Relaxed structures from a DFT study of these cases:
- a Si vacancy with added 3 H near the interface of HfO2 on Si(001)
- a Si vacancy near the interface of HfO2 on Si(001)

They can include metastable forms and reference structures, such as a clean host or a free molecule. Learned potentials proposed many of the starting structures, and made any amorphous part.

A periodic cell (H7Hf39O90Si103, charge -1), relaxed in r2SCAN:
239
Lattice="10.8885 0 0 0 10.8885 0 -0.3885 -0.5417 31.6355" pbc="T T T"
O 1.33 9.339 0.146
O 1.194 4.137 0.253
Si 7.637 8.367 0.369
Si 0.162 10.471 0.394
Si 5.357 10.697 0.418
Si 2.408 3.062 0.527
Si 10.873 5.178 0.644
Si 7.447 3.168 0.718
Si 5.829 4.963 0.713
Si 2.393 8.209 0.675
Si 1.239 1.303 1.667
Si 9.325 9.464 1.678
Si 6.542 1.322 1.822
Si 9.307 4.012 1.912
Si 3.974 4.094 1.912
Si 6.698 6.783 1.885
Si 3.929 9.488 1.869
Si 1.145 6.735 1.957
Si 8.016 -0.034 3.098
Si 10.728 2.59 3.135
Si 2.553 0.004 3.165
Si 5.285 8.113 3.22
Si 10.629 8.139 3.186
Si 5.221 2.644 3.259
Si 2.59 5.43 3.261
Si 8.054 5.457 3.283
Si 9.357 1.288 4.531
Si 1.195 4.003 4.52
Si 1.156 9.51 4.506
Si 6.67 9.503 4.519
Si 3.884 1.305 4.61
Si 6.626 4.046 4.553
Si 3.915 6.792 4.614
Si 9.387 6.792 4.641
Si 10.703 -0.052 5.916
Si 5.296 -0.05 5.908
Si 2.537 2.683 5.937
Si 7.998 2.672 5.889
Si 5.273 5.398 5.939
Si 10.76 5.387 5.917
Si 2.519 8.158 5.908
Si 7.993 8.153 5.937
Si 9.361 4.036 7.242
Si 1.179 1.317 7.269
Si 6.643 1.318 7.287
Si 3.906 4.042 7.307
Si 1.204 6.764 7.298
Si 6.637 6.773 7.277
Si 3.913 9.492 7.257
Si 9.352 9.493 7.312
Si 2.564 -0.031 8.615
Si 10.705 2.68 8.602
Si 8.011 5.402 8.607
Si 5.264 8.13 8.616
Si 7.993 -0.039 8.677
Si 5.277 2.677 8.659
Si 2.558 5.411 8.678
Si 10.713 8.118 8.66
Si 3.904 1.301 10.016
Si 9.375 1.353 9.997
Si 1.145 4.032 9.991
Si 6.681 4.045 9.985
Si 9.348 6.74 10.014
Si 3.946 6.782 10.014
Si 1.222 9.494 9.982
Si 6.581 9.487 10.015
Si -0.134 -0.021 11.328
Si 2.496 2.663 11.337
Si 5.314 5.399 11.344
Si 7.937 8.08 11.344
Si 5.297 0.009 11.412
Si 7.995 2.663 11.364
Si 10.71 5.391 11.397
Si 2.582 8.154 11.361
Si 3.828 4.102 12.608
Si 9.336 9.491 12.58
Si 6.486 1.546 12.736
Si 1.231 6.777 12.704
Si 1.187 1.318 12.79
Si 9.347 4.028 12.776
Si 6.618 6.722 12.802
Si 3.907 9.505 12.772
H 4.607 3.179 13.453
Si 7.937 0.073 13.721
Si 10.675 8.146 13.929
Si 2.625 5.437 14.083
Si 5.222 8.092 14.137
Si 2.522 -0.059 14.191
Si -0.137 2.717 14.172
Si 8.012 5.375 14.198
H 4.893 1.721 14.68
H 5.599 3.596 14.867
Si 6.698 9.604 15.131
Si 9.203 1.29 15.258
Si 9.479 6.771 15.391
Si 1.093 9.404 15.406
Si 1.325 4.088 15.514
Si 3.925 6.728 15.634
Si 3.894 1.182 15.671
Si 6.674 4.139 15.734
Si 8.113 8.341 16.42
Si 10.313 -0.281 16.534
Si 1.981 7.625 16.647
Si 0.342 5.867 16.705
Si 5.546 -0.07 16.775
Si 7.665 2.261 16.766
Si 2.95 2.983 16.902
Si 5.176 5.26 17.157
O 9.174 9.49 17.203
O 6.604 1.095 17.328
O 7.003 7.644 17.349
O 4.079 4.032 17.592
O 10.595 0.436 18.003
H 8.409 2.76 17.951
H 2.165 8.066 18.05
O 5.059 9.831 18.019
O -0.03 5.428 18.222
O 2.375 2.382 18.324
O 5.7 5.822 18.613
Hf 5.983 8.009 19.04
Hf 9.229 10.242 19.289
Hf 0.992 1.413 19.44
O 7.721 8.995 19.424
O 1.678 10.315 19.538
O 3.902 7.904 19.604
Hf 3.679 10.002 19.712
O 10.572 2.854 19.785
O 8.078 0.903 19.886
O 4.327 1.072 19.927
O 8.566 6.171 19.856
O 5.963 3.037 20.04
Hf 10.104 4.876 19.959
Hf 3.928 3.182 20.174
O 10.122 8.762 20.293
O 2.479 4.578 20.482
Hf 6.822 4.986 20.463
O 8.494 3.79 20.646
O 5.482 9.751 20.655
O 10.486 0.395 20.774
Hf 6.24 0.919 20.773
O 6.519 7.168 20.796
O 2.076 1.98 21.064
O 4.81 5.081 21.075
Hf 3.332 6.631 21.141
Hf 8.391 7.876 21.182
Hf 9.207 2.026 21.369
O 0.341 5.29 21.538
Hf 0.852 9.598 21.47
O 1.512 7.662 21.582
O 2.942 10.087 21.639
O 7.628 9.907 21.899
O 7.31 1.96 22.183
O 4.031 2.898 22.227
Hf 1.66 3.819 22.273
O 9.134 6.357 22.423
O 4.402 7.683 22.35
O 6.899 4.947 22.509
O -0.228 2.838 22.557
O 5.244 0.499 22.654
Hf 3.201 0.89 22.736
Hf 5.704 9.115 22.748
O 10.171 8.746 22.84
O 3.023 5.445 22.938
Hf 0.157 6.777 22.996
Hf 5.005 4.54 23.22
O 1.058 -0.239 23.268
O 7.422 7.979 23.272
O 9.216 0.788 23.405
O 2.036 2.272 23.68
Hf 8.621 9.773 23.724
Hf 7.834 6.023 24.022
Hf 0.205 1.495 24.085
Hf 6.785 1.501 24.09
O 0.857 5.056 24.062
O 1.633 7.746 24.346
O 5.968 3.252 24.404
O 6.672 10.371 24.435
O 3.301 -0.231 24.492
O 5.724 6.005 24.516
O 9.934 6.673 24.843
O 4.967 8.604 24.759
Hf 2.613 6.009 24.949
O 3.66 4.257 25.093
O 8.547 4.43 25.218
Hf 1.659 9.596 25.261
O 0.251 2.876 25.541
O 5.136 1.346 25.606
O 8.859 9.628 25.714
O 0.725 0.417 25.796
O 7.994 1.525 25.77
Hf 10.518 4.82 25.769
O 7.652 7.047 25.856
Hf 4.784 10.286 25.895
Hf 5.675 7.268 26.097
Hf 4.39 3.01 26.402
O 3.661 6.846 26.49
O 1.413 5.675 26.552
Hf 9.41 7.784 26.575
O 0.348 8.726 26.728
O 3.053 9.504 26.785
Hf 7.805 3.296 26.852
O 5.948 4.197 26.895
O 6.231 9.21 27.055
Hf 8.01 -0.126 27.317
O 2.514 2.704 27.34
Hf 0.483 1.839 27.359
O 9.781 3.394 27.36
O 9.898 6.005 27.516
O 4.5 0.33 27.946
O 9.822 0.51 27.866
O 7.101 1.709 28.028
Hf 2.347 6.683 28.124
O 6.118 6.74 28.113
O 8.901 8.911 28.221
O 1.439 0.234 28.55
O 7.833 4.334 28.745
O 3.685 5.295 28.676
Hf -0.066 9.734 28.687
O 4.74 2.959 28.763
Hf 3.125 9.943 28.81
Hf 5.865 4.898 28.881
Hf 10.101 4.638 29.022
O 1.64 8.475 28.998
O 0.539 2.987 29.091
O 6.936 -0.438 29.197
Hf 2.515 3.628 29.154
O 1.211 5.379 29.185
O 4.367 8.434 29.228
Hf 6.354 8.485 29.181
Hf 5.639 1.174 29.285
O 7.486 7.347 30.475
O 10.214 10.246 30.514
O 4.42 -0.044 30.638
O 2.785 2.421 30.728
O 5.362 4.865 30.794
H 7.263 2.296 30.869
O 9.775 5.122 30.914
H 2.657 6.992 31.152
O 6.081 9.002 31.558

A periodic cell (H7Hf39O90Si103, charge -1), relaxed in r2SCAN:
239
Lattice="10.8885 0 0 0 10.8885 0 -0.3885 -0.5417 31.6355" pbc="T T T"
O 1.346 9.349 0.149
O 1.2 4.142 0.265
Si 7.649 8.378 0.373
Si 0.172 10.475 0.391
Si 5.375 10.711 0.425
Si 2.415 3.067 0.53
Si 10.879 5.184 0.645
Si 7.462 3.177 0.722
Si 5.841 4.969 0.713
Si 2.409 8.218 0.675
Si 1.247 1.308 1.668
Si 9.34 9.471 1.682
Si 6.557 1.334 1.831
Si 9.316 4.021 1.919
Si 3.987 4.1 1.913
Si 6.709 6.79 1.887
Si 3.943 9.497 1.871
Si 1.156 6.744 1.954
Si 8.031 -0.024 3.1
Si 10.74 2.598 3.138
Si 2.564 0.011 3.167
Si 5.296 8.12 3.221
Si 10.643 8.147 3.187
Si 5.234 2.655 3.264
Si 2.601 5.439 3.259
Si 8.064 5.466 3.288
Si 9.37 1.296 4.534
Si 1.208 4.013 4.52
Si 1.169 9.517 4.51
Si 6.683 9.512 4.517
Si 3.895 1.314 4.61
Si 6.637 4.057 4.562
Si 3.924 6.8 4.615
Si 9.4 6.801 4.642
Si 5.308 -0.042 5.906
Si 10.714 -0.044 5.917
Si 2.55 2.693 5.936
Si 8.014 2.681 5.893
Si 5.28 5.409 5.944
Si 10.774 5.397 5.917
Si 2.53 8.164 5.912
Si 8.005 8.164 5.934
Si 9.376 4.048 7.246
Si 1.191 1.326 7.265
Si 6.656 1.324 7.285
Si 3.914 4.052 7.313
Si 1.216 6.77 7.303
Si 6.649 6.788 7.273
Si 3.924 9.503 7.257
Si 9.366 9.497 7.313
Si 2.567 -0.025 8.611
Si 10.735 2.699 8.604
Si 8.027 5.423 8.601
Si 5.269 8.135 8.616
Si 8.004 -0.034 8.676
Si 5.292 2.682 8.655
Si 2.566 5.417 8.689
Si 10.724 8.123 8.665
Si 3.894 1.324 10.005
Si 9.414 1.348 9.978
Si 1.162 4.041 10.019
Si 6.68 4.077 9.97
Si 9.358 6.748 10.022
Si 3.955 6.791 10.02
Si 1.232 9.499 9.986
Si 6.605 9.473 10.012
Si -0.108 -0.011 11.339
Si 8.094 2.754 11.299
Si 5.228 -0.054 11.367
Si 2.523 2.677 11.369
Si 5.329 5.421 11.354
Si 10.713 5.402 11.416
Si 7.945 8.072 11.367
Si 2.58 8.152 11.368
Si 6.717 1.341 12.506
Si 3.866 4.119 12.633
Si 9.381 9.467 12.575
Si 1.241 6.774 12.72
Si 1.21 1.322 12.807
Si 9.359 4.062 12.83
Si 6.647 6.699 12.835
Si 3.894 9.48 12.809
H 6.089 2.215 13.523
H 4.683 3.313 13.558
Si 8.04 0.007 13.807
Si 10.685 8.126 13.953
Si 2.645 5.449 14.096
Si 5.23 8.064 14.149
Si 2.526 -0.059 14.222
Si -0.111 2.722 14.186
Si 7.943 5.3 14.287
H 4.827 1.861 14.771
Si 6.687 9.589 15.146
Si 9.219 1.345 15.31
Si 9.463 6.741 15.389
Si 1.093 9.4 15.418
Si 1.348 4.099 15.525
Si 6.476 3.978 15.589
Si 3.892 1.189 15.709
Si 3.95 6.703 15.667
Si 8.124 8.33 16.421
Si 10.312 -0.278 16.544
Si 0.341 5.872 16.707
Si 1.994 7.62 16.652
Si 5.561 -0.062 16.793
Si 7.623 2.327 16.776
Si 2.96 2.997 16.934
Si 5.233 5.189 17.14
O 9.172 9.491 17.2
O 6.63 1.078 17.342
O 7.003 7.647 17.341
O 4.071 4.026 17.682
O 10.594 0.425 18.016
H 8.379 2.732 17.991
O 5.055 9.823 18.016
H 2.151 8.069 18.056
O -0.016 5.428 18.226
O 2.35 2.379 18.334
O 5.737 5.794 18.605
Hf 5.981 7.986 19.029
Hf 9.215 10.237 19.294
O 7.713 8.984 19.422
Hf 0.984 1.4 19.452
O 1.676 10.304 19.544
O 3.904 7.893 19.598
Hf 3.679 9.993 19.713
O 10.566 2.845 19.792
O 8.07 0.896 19.9
O 4.312 1.07 19.916
O 8.57 6.169 19.858
O 5.955 3.024 20.045
Hf 10.102 4.869 19.953
Hf 3.915 3.186 20.146
O 10.116 8.758 20.291
Hf 6.817 4.981 20.444
O 2.467 4.574 20.484
O 8.488 3.786 20.641
O 5.477 9.754 20.659
O 10.478 0.386 20.782
Hf 6.227 0.934 20.769
O 6.515 7.16 20.792
O 2.069 1.973 21.07
O 4.803 5.076 21.059
Hf 3.329 6.624 21.135
Hf 8.388 7.866 21.18
Hf 9.2 2.024 21.369
O 0.331 5.28 21.54
Hf 0.848 9.589 21.47
O 1.506 7.653 21.58
O 2.938 10.084 21.643
O 7.629 9.891 21.9
O 7.305 1.963 22.184
O 4.024 2.897 22.219
Hf 1.658 3.811 22.272
O 4.398 7.678 22.344
O 9.127 6.348 22.427
O 6.888 4.944 22.501
O -0.233 2.83 22.562
O 5.243 0.503 22.653
Hf 3.201 0.892 22.729
Hf 5.702 9.11 22.739
O 10.164 8.734 22.838
O 3.021 5.44 22.934
Hf 0.15 6.768 22.994
Hf 5 4.529 23.207
O 1.047 -0.257 23.277
O 7.413 7.969 23.276
O 9.206 0.783 23.41
O 2.033 2.262 23.683
Hf 8.617 9.764 23.72
Hf 7.822 6.013 24.016
Hf 0.201 1.485 24.085
Hf 6.784 1.496 24.087
O 0.855 5.049 24.061
O 1.629 7.738 24.346
O 5.964 3.247 24.404
O 6.666 10.366 24.433
O 3.298 -0.236 24.489
O 5.712 5.996 24.515
O 9.931 6.665 24.844
O 4.962 8.596 24.756
Hf 2.612 6.002 24.943
O 3.651 4.246 25.088
O 8.542 4.421 25.214
Hf 1.657 9.592 25.251
O 0.244 2.867 25.541
O 5.134 1.341 25.603
O 8.854 9.62 25.713
O 0.725 0.41 25.8
O 7.99 1.52 25.773
Hf 10.512 4.812 25.764
O 7.645 7.034 25.858
Hf 4.785 10.281 25.885
Hf 5.668 7.26 26.092
Hf 4.385 3.004 26.394
O 1.408 5.662 26.546
O 3.656 6.836 26.491
Hf 9.403 7.776 26.571
O 0.344 8.718 26.729
Hf 7.799 3.293 26.848
O 3.055 9.494 26.782
O 5.94 4.195 26.894
O 6.231 9.207 27.052
Hf 8.006 -0.126 27.312
O 2.51 2.699 27.339
Hf 0.48 1.833 27.357
O 9.774 3.386 27.361
O 9.895 5.998 27.515
O 4.496 0.33 27.942
O 9.82 0.502 27.866
O 7.1 1.711 28.029
Hf 2.329 6.67 28.113
O 6.109 6.74 28.114
O 8.895 8.902 28.221
O 1.437 0.226 28.551
O 7.827 4.335 28.743
O 3.674 5.295 28.681
Hf -0.068 9.725 28.68
O 4.733 2.959 28.766
Hf 3.124 9.933 28.794
Hf 5.857 4.896 28.877
Hf 10.092 4.63 29.019
O 1.644 8.464 28.994
O 0.534 2.979 29.093
O 6.939 -0.435 29.193
Hf 2.51 3.623 29.151
O 1.201 5.371 29.185
Hf 6.37 8.486 29.174
Hf 5.633 1.173 29.279
O 4.389 8.46 29.255
O 7.497 7.356 30.482
O 10.217 10.239 30.513
O 4.441 -0.019 30.656
O 2.785 2.424 30.731
O 5.368 4.869 30.796
H 7.287 2.3 30.878
O 9.774 5.118 30.916
H 2.673 6.999 31.155
O 6.101 9.018 31.577

A periodic cell (H7Hf39O90Si103, charge -1), relaxed in r2SCAN:
239
Lattice="10.8885 0 0 0 10.8885 0 -0.3885 -0.5417 31.6355" pbc="T T T"
O 1.332 9.344 0.145
O 1.194 4.141 0.254
Si 7.638 8.371 0.37
Si 0.162 10.475 0.394
Si 5.358 10.7 0.419
Si 2.407 3.066 0.529
Si 10.873 5.181 0.644
Si 7.448 3.173 0.717
Si 5.829 4.967 0.714
Si 2.394 8.213 0.674
Si 1.239 1.307 1.668
Si 9.326 9.468 1.679
Si 6.542 1.327 1.821
Si 9.308 4.016 1.913
Si 3.974 4.101 1.912
Si 6.699 6.786 1.886
Si 3.93 9.491 1.87
Si 1.146 6.739 1.956
Si 8.016 -0.028 3.096
Si 10.731 2.595 3.136
Si 2.554 0.008 3.166
Si 5.286 8.116 3.22
Si 10.631 8.144 3.186
Si 5.221 2.65 3.257
Si 2.59 5.436 3.263
Si 8.056 5.462 3.284
Si 9.358 1.293 4.529
Si 1.196 4.009 4.522
Si 1.158 9.513 4.507
Si 6.671 9.509 4.516
Si 3.885 1.312 4.608
Si 6.626 4.052 4.553
Si 3.915 6.797 4.617
Si 9.389 6.796 4.641
Si 5.296 -0.044 5.904
Si 10.704 -0.046 5.913
Si 2.541 2.69 5.938
Si 8.001 2.679 5.887
Si 5.273 5.403 5.941
Si 10.762 5.393 5.92
Si 2.521 8.163 5.912
Si 7.994 8.159 5.933
Si 9.36 4.041 7.244
Si 1.179 1.323 7.266
Si 6.645 1.323 7.281
Si 3.908 4.047 7.312
Si 1.212 6.763 7.303
Si 6.639 6.784 7.273
Si 3.915 9.504 7.257
Si 9.358 9.493 7.307
Si 2.562 -0.022 8.614
Si 10.726 2.702 8.602
Si 8.01 5.412 8.604
Si 5.252 8.125 8.613
Si 7.997 -0.035 8.666
Si 5.284 2.676 8.659
Si 2.562 5.413 8.69
Si 10.718 8.12 8.658
Si 3.872 1.338 10.015
Si 9.402 1.347 9.972
Si 1.174 4.022 10.018
Si 6.649 4.087 9.983
Si 9.356 6.74 10.012
Si 3.962 6.769 10.031
Si 1.227 9.494 9.981
Si 6.594 9.472 9.996
Si -0.111 -0.007 11.329
Si 8.073 2.751 11.291
Si 7.934 8.065 11.343
Si 5.22 -0.053 11.352
Si 2.573 2.738 11.409
Si 5.245 5.344 11.401
Si 10.735 5.403 11.396
Si 2.576 8.136 11.358
Si 6.711 1.329 12.507
Si 9.385 9.449 12.551
Si 1.277 6.74 12.731
Si 1.222 1.336 12.774
Si 4.049 3.895 12.803
Si 9.382 4.051 12.793
Si 6.61 6.694 12.782
Si 3.891 9.474 12.791
H 6.024 2.158 13.514
Si 8.037 -0.023 13.785
Si 10.709 8.119 13.928
Si 2.706 5.35 14.029
Si 5.226 8.057 14.133
Si 2.52 -0.059 14.191
Si -0.105 2.716 14.17
Si 8.016 5.382 14.201
H 5.579 3.683 14.733
H 4.792 1.857 14.759
Si 6.681 9.577 15.142
Si 9.232 1.307 15.274
Si 9.487 6.771 15.391
Si 1.099 9.4 15.408
Si 1.349 4.101 15.502
Si 3.915 6.694 15.618
Si 3.868 1.173 15.699
Si 6.651 4.128 15.699
Si 8.119 8.332 16.426
Si 10.321 10.6 16.543
Si 1.99 7.613 16.639
Si 0.349 5.862 16.701
Si 5.541 -0.074 16.779
Si 7.65 2.265 16.751
Si 2.931 2.983 16.916
Si 5.171 5.249 17.145
O 9.173 9.489 17.204
O 6.606 1.088 17.32
O 7.013 7.629 17.353
O 4.077 4.021 17.594
H 8.385 2.775 17.938
O 10.596 0.429 18.012
H 2.179 8.062 18.039
O 5.06 9.822 18.02
O -0.028 5.418 18.216
O 2.364 2.393 18.346
O 5.706 5.805 18.601
Hf 5.981 7.998 19.035
Hf 9.222 10.238 19.295
O 7.715 8.99 19.424
Hf 0.988 1.406 19.451
O 1.676 10.309 19.545
O 3.903 7.896 19.604
Hf 3.677 9.994 19.717
O 10.566 2.847 19.788
O 8.072 0.901 19.886
O 4.32 1.067 19.923
O 8.567 6.167 19.857
O 5.956 3.029 20.042
Hf 10.104 4.872 19.954
Hf 3.919 3.178 20.172
O 10.116 8.759 20.297
O 2.473 4.574 20.486
Hf 6.818 4.98 20.458
O 8.49 3.787 20.641
O 5.478 9.748 20.659
O 10.479 0.389 20.779
Hf 6.233 0.92 20.773
O 6.515 7.159 20.789
O 2.07 1.974 21.073
O 4.805 5.075 21.07
Hf 3.33 6.627 21.142
Hf 8.385 7.87 21.182
Hf 9.202 2.024 21.37
O 0.334 5.286 21.539
Hf 0.849 9.593 21.474
O 1.509 7.657 21.583
O 2.941 10.082 21.644
O 7.628 9.902 21.898
O 7.306 1.958 22.183
O 4.026 2.895 22.228
Hf 1.655 3.817 22.277
O 4.402 7.678 22.35
O 9.13 6.356 22.426
O 6.894 4.945 22.506
O -0.234 2.835 22.56
O 5.24 0.499 22.655
Hf 3.196 0.888 22.739
Hf 5.7 9.115 22.75
O 10.17 8.743 22.844
O 3.02 5.442 22.939
Hf 0.153 6.773 22.997
Hf 5.002 4.535 23.219
O 1.056 -0.241 23.27
O 7.415 7.975 23.27
O 9.21 0.786 23.409
O 2.032 2.27 23.685
Hf 8.618 9.769 23.724
Hf 7.829 6.019 24.022
Hf 0.201 1.492 24.088
Hf 6.783 1.498 24.091
O 0.854 5.053 24.062
O 1.631 7.743 24.348
O 5.968 3.25 24.402
O 6.669 10.368 24.434
O 3.297 -0.232 24.495
O 5.719 6.002 24.517
O 9.931 6.67 24.845
O 4.962 8.603 24.76
Hf 2.611 6.006 24.951
O 3.657 4.253 25.094
O 8.543 4.427 25.218
Hf 1.656 9.593 25.263
O 0.246 2.873 25.543
O 5.133 1.345 25.607
O 8.855 9.626 25.715
O 0.722 0.414 25.798
O 7.99 1.523 25.773
Hf 10.514 4.817 25.771
O 7.648 7.046 25.855
Hf 4.78 10.285 25.897
Hf 5.671 7.267 26.097
Hf 4.386 3.007 26.405
O 3.658 6.844 26.491
O 1.409 5.672 26.552
Hf 9.406 7.782 26.576
O 0.344 8.723 26.729
O 3.05 9.502 26.787
Hf 7.801 3.294 26.854
O 5.944 4.196 26.895
O 6.228 9.209 27.056
Hf 8.007 -0.127 27.318
O 2.51 2.703 27.342
Hf 0.48 1.837 27.361
O 9.777 3.392 27.362
O 9.894 6.004 27.517
O 4.496 0.33 27.947
O 9.818 0.508 27.868
O 7.098 1.709 28.03
Hf 2.342 6.681 28.124
O 6.115 6.74 28.113
O 8.898 8.909 28.222
O 1.435 0.232 28.551
O 7.829 4.333 28.746
O 3.68 5.295 28.677
Hf -0.07 9.732 28.689
O 4.736 2.959 28.764
Hf 3.123 9.942 28.813
Hf 5.861 4.898 28.881
Hf 10.097 4.637 29.024
O 1.637 8.473 28.999
O 0.535 2.985 29.093
O 6.934 -0.438 29.197
Hf 2.511 3.627 29.155
O 1.206 5.378 29.185
O 4.367 8.436 29.231
Hf 6.355 8.485 29.182
Hf 5.635 1.174 29.287
O 7.487 7.35 30.477
O 10.211 10.247 30.515
O 4.418 -0.043 30.64
O 2.784 2.422 30.73
O 5.362 4.87 30.794
H 7.265 2.301 30.868
O 9.773 5.124 30.915
H 2.657 6.997 31.151
O 6.081 9.005 31.559

A periodic cell (H7Hf39O90Si103, charge -1), relaxed in r2SCAN:
239
Lattice="10.8885 0 0 0 10.8885 0 -0.3885 -0.5417 31.6355" pbc="T T T"
O 1.31 9.357 0.148
O 1.177 4.151 0.254
Si 7.62 8.379 0.375
Si 0.143 10.489 0.397
Si 5.337 10.704 0.417
Si 2.391 3.077 0.532
Si 10.858 5.194 0.646
Si 7.431 3.187 0.716
Si 5.811 4.98 0.717
Si 2.374 8.226 0.675
Si 1.219 1.321 1.67
Si 9.306 9.483 1.68
Si 6.523 1.337 1.811
Si 9.29 4.031 1.913
Si 3.956 4.113 1.915
Si 6.678 6.799 1.89
Si 3.908 9.502 1.873
Si 1.128 6.752 1.957
Si 7.994 -0.013 3.095
Si 10.711 2.61 3.138
Si 2.533 0.021 3.166
Si 5.265 8.129 3.223
Si 10.611 8.157 3.182
Si 5.206 2.657 3.25
Si 2.571 5.449 3.264
Si 8.037 5.476 3.284
Si 9.334 1.31 4.528
Si 1.176 4.025 4.524
Si 6.608 4.06 4.546
Si 1.135 9.526 4.505
Si 6.647 9.526 4.517
Si 3.866 1.325 4.602
Si 3.893 6.81 4.618
Si 9.37 6.814 4.639
Si 5.269 -0.03 5.905
Si 10.678 -0.033 5.907
Si 2.526 2.703 5.931
Si 7.983 2.7 5.89
Si 5.252 5.405 5.931
Si 10.741 5.413 5.92
Si 2.495 8.177 5.91
Si 7.973 8.177 5.93
Si 1.165 1.33 7.249
Si 9.352 4.059 7.249
Si 6.621 1.341 7.272
Si 3.885 4.062 7.314
Si 1.185 6.784 7.306
Si 6.625 6.781 7.251
Si 3.891 9.508 7.258
Si 9.328 9.517 7.31
Si 2.526 -0.019 8.609
Si 10.728 2.713 8.59
Si 8.001 5.439 8.605
Si 5.235 8.108 8.586
Si 7.962 -0.006 8.665
Si 5.262 2.691 8.66
Si 2.536 5.432 8.691
Si 10.688 8.144 8.663
Si 3.815 1.363 9.999
Si 9.372 1.407 9.965
Si 1.149 4.046 10.021
Si 6.612 4.137 9.971
Si 3.928 6.795 10.025
Si 9.324 6.781 10.032
Si 1.176 9.524 10
Si 6.536 9.474 9.97
Si 5.098 -0.085 11.316
Si 10.721 0.028 11.35
H 7.821 0.132 11.301
Si 8.059 2.86 11.29
Si 2.552 2.762 11.414
Si 5.219 5.378 11.397
Si 10.711 5.426 11.397
Si 2.538 8.15 11.355
Si 7.905 8.119 11.368
Si 6.948 1.03 12.156
Si 9.363 9.478 12.626
Si 1.299 6.707 12.732
Si 1.202 1.352 12.778
Si 4.136 3.824 12.783
Si 9.367 4.092 12.82
Si 6.595 6.714 12.786
Si 3.84 9.472 12.808
Si 8.009 0.014 13.909
Si -0.158 8.106 13.932
Si 2.764 5.292 14.018
Si 5.207 8.069 14.137
Si 2.498 -0.042 14.206
Si -0.116 2.737 14.177
Si 8.004 5.414 14.224
H 4.843 1.797 14.691
H 5.682 3.578 14.747
Si 6.648 9.575 15.188
Si 9.237 1.357 15.34
Si 9.489 6.788 15.404
Si 1.093 9.403 15.421
Si 1.354 4.107 15.501
Si 3.909 6.688 15.614
Si 3.9 1.186 15.672
Si 6.671 4.135 15.73
Si 8.116 8.338 16.444
Si 10.318 -0.283 16.559
Si 1.99 7.614 16.642
Si 0.35 5.866 16.705
Si 5.536 -0.06 16.809
Si 7.657 2.291 16.823
Si 2.938 2.982 16.906
Si 5.16 5.252 17.153
O 9.163 9.502 17.217
O 6.603 1.103 17.349
O 7.019 7.622 17.373
O 4.066 4.027 17.604
O 10.603 0.421 18.03
H 8.366 2.796 18.025
H 2.207 8.044 18.044
O 5.054 9.833 18.045
O -0.019 5.408 18.219
O 2.372 2.356 18.321
O 5.701 5.805 18.608
Hf 5.981 7.997 19.05
Hf 9.226 10.238 19.31
O 7.715 8.993 19.437
Hf 0.997 1.405 19.457
O 3.904 7.896 19.616
O 1.678 10.305 19.56
Hf 3.678 9.993 19.735
O 10.575 2.846 19.795
O 8.078 0.903 19.897
O 4.328 1.065 19.945
O 8.574 6.166 19.864
O 5.966 3.029 20.048
Hf 10.111 4.87 19.96
Hf 3.932 3.177 20.188
O 10.119 8.756 20.308
O 2.48 4.57 20.491
Hf 6.824 4.976 20.467
O 8.499 3.787 20.654
O 5.48 9.741 20.676
O 10.485 0.389 20.791
Hf 6.242 0.908 20.789
O 6.52 7.152 20.795
O 2.079 1.976 21.078
O 4.811 5.073 21.08
Hf 3.333 6.625 21.153
Hf 8.388 7.868 21.191
Hf 9.208 2.024 21.382
O 0.34 5.288 21.544
Hf 0.852 9.594 21.487
O 1.513 7.658 21.592
O 2.943 10.081 21.661
O 7.627 9.912 21.908
O 7.31 1.958 22.194
O 4.036 2.895 22.24
Hf 1.659 3.818 22.283
O 9.134 6.356 22.434
O 4.408 7.674 22.36
O 6.9 4.944 22.515
O -0.228 2.838 22.568
O 5.245 0.498 22.669
Hf 3.202 0.89 22.75
Hf 5.701 9.115 22.764
O 3.023 5.441 22.946
O 10.172 8.743 22.854
Hf 0.156 6.774 23.005
Hf 5.007 4.537 23.23
O 1.056 -0.24 23.282
O 7.419 7.978 23.274
O 9.216 0.788 23.416
O 2.036 2.273 23.692
Hf 8.621 9.773 23.731
Hf 7.833 6.021 24.03
Hf 0.205 1.495 24.098
Hf 6.784 1.5 24.102
O 0.856 5.055 24.07
O 5.974 3.254 24.414
O 1.633 7.745 24.355
O 6.673 10.369 24.447
O 3.298 -0.229 24.505
O 5.724 6.006 24.524
O 4.962 8.606 24.768
O 9.933 6.672 24.852
Hf 2.612 6.009 24.959
O 3.661 4.257 25.102
O 8.546 4.431 25.226
Hf 1.655 9.596 25.271
O 5.133 1.348 25.613
O 0.25 2.878 25.55
O 8.858 9.63 25.722
O 0.724 0.418 25.808
O 7.993 1.526 25.78
Hf 10.517 4.822 25.779
O 7.651 7.052 25.86
Hf 4.778 10.289 25.907
Hf 5.674 7.27 26.104
Hf 4.386 3.009 26.413
O 3.66 6.849 26.496
O 1.412 5.679 26.561
Hf 9.409 7.786 26.583
O 0.345 8.727 26.735
O 3.048 9.506 26.795
Hf 7.802 3.297 26.86
O 5.944 4.198 26.903
O 6.226 9.211 27.064
Hf 8.006 -0.125 27.325
O 2.512 2.706 27.349
Hf 0.48 1.841 27.369
O 9.777 3.397 27.368
O 9.895 6.008 27.523
O 9.817 0.514 27.872
O 4.495 0.334 27.952
O 7.095 1.71 28.035
Hf 2.349 6.692 28.133
O 6.117 6.742 28.118
O 8.899 8.914 28.227
O 1.433 0.238 28.559
O 3.683 5.298 28.677
Hf -0.073 9.738 28.698
O 4.736 2.962 28.774
O 7.83 4.335 28.751
Hf 3.118 9.949 28.822
Hf 5.863 4.901 28.888
Hf 10.1 4.644 29.029
O 1.631 8.482 29.008
O 0.536 2.993 29.098
O 6.929 -0.437 29.206
Hf 2.511 3.635 29.161
O 1.21 5.387 29.192
O 4.351 8.426 29.224
Hf 6.34 8.487 29.188
Hf 5.635 1.177 29.292
O 7.474 7.356 30.482
O 10.197 10.264 30.516
O 4.398 -0.048 30.632
O 2.775 2.432 30.738
O 5.35 4.883 30.797
H 7.25 2.32 30.866
O 9.763 5.14 30.915
H 2.639 7.011 31.153
O 6.059 9.007 31.558
